Simulation summary

formula & space group & case & method & electron work function [eV] \\
\hline
NbTiZrN3 (110) & I4mm, No. 107 & thickness t = 4.4 Å & DFT (PBEsol) & 2.95 \\
Pd3Co3Fe2 (11-20) & P3m1, No. 156 & thickness t = 6.6 Å & HISS & 4.13 \\